According to DFT (r2SCAN), bulk diffusion of Ru in Rh (remark: this method missed its lab check; not relaxed in its magnetic state) has a Q (formation + migration) of 3.91 eV.